Computed values

Q: What does r2SCAN+rVV10 give for perovskite BaTiO3 with 4 K for Ba and 4 Ta for Ti per 8 formula units (one quasi-random cell, stress-free) (remark: not checked against measurements)?
A: The energy of formation from the perovskites, 0.5 BaTiO3 + 0.5 KTaO3 is 69.2 meV per formula unit.